Calculated properties

With DFT-LDA, we obtain for a (110)-oriented surface of LaSc5Zn4 (P4/mmm) (9.4 Å slab) (remark: doubtful: it includes the strain energy of another functional's geometry) a surface energy γ of 1.36 J/m2. With rVV10, we obtain for a two-dimensional (2D) nanosheet of TaMoS4 (Pmma) (1L) an enthalpy of formation of -0.96 eV/atom. With DFT (PBEsol), we obtain for Tl2MnCl6 (Fm-3m) a computed energy gap of 1.06 eV. With TM, we obtain for a (010)-oriented surface of CsRbTlSb (Imm2) (9.3 Å slab) a WF of 2.13 eV. Calculations on Sb_Se (site 1 of 2) in ordered CdS0.25Se0.75 (Pmn21) (site fraction 1/12) with r2SCAN meta-GGA yield a ΔE_sub of 2.50 eV. Calculations on Zr3Hf2TiGe2P (Amm2) with DFT-LDA yield a DOS near E_F (about ±0.4 eV) of 0.461 states/eV per atom. Calculations on the (001) surface of Ba2VO4 (I4/mmm) (19.9 Å film) with DFT (PBEsol) yield a magnetization M of 0.11 Bohr magnetons per atom. With HSE06 hybrid DFT, we obtain for CsRb2Cr3Se6 (Cm) a Hill-averaged shear modulus G_H of 28.40 GPa, an E_Hill of 70.67 GPa, a largest atomic spin magnetic moment of 3.229 μB, a mixing energy relative to RbCrSe2 and CsCrSe2 in the R3m structure of 3.579 meV per atom, an isotropic Poisson ratio (VRH) of 0.244 and a polycrystalline longitudinal sound velocity of 4.063 km s⁻¹. With HSE06 hybrid DFT, we obtain for ScRh4Ga3 (R-3m) a computed energy gap of 0.00 eV. With SCAN, we obtain for Hf3N (P6322) a DOS near E_F (about ±0.4 eV) of 0.488 states/eV per atom. Calculations on Cu_Fe in SrFe2In3 (Cmcm) (site fraction 1/8) with r2SCAN meta-GGA (remark: not the ground state) yield a DOS near E_F (about ±0.4 eV) of 0.519 states/eV per atom, a spin polarization around the Fermi energy of -39.26 %, a net spin magnetisation per cell of 18.93 μB and a largest atomic spin magnetic moment of 2.972 μB. Calculations on LaYSc2Cu4O8 (C2/m) with BEEF-vdW (remark: doubtful) yield a harmonic mean of the directional hole effective masses of 1.901 m0. With DFT (PBEsol), we obtain for P substituting for Mg in MgCu2O3 (Pmmn) (12.5% P) a DOS near E_F (about ±0.4 eV) of 0.434 states/eV per atom. With DFT-LDA, we obtain for V_Pd[0] in PdCu2Se4 (Imma) (28-atom supercell, elemental reference states) (remark: doubtful: it includes the strain energy of another functional's geometry) a formation energy E_f of 2.43 eV. Calculations on As_In in CuAu-type CuInS2 (site fraction 1/8) with DFT (PBEsol) yield a ΔE_sub of 1.99 eV. With DFT (PBEsol), we obtain for V_Ti[0] (next to 3 Cu, 6 Ga and 4 Ti) in Ti3CuGa3 (C2/m) (42-atom supercell, elemental reference states) a formation energy E_f of 2.24 eV.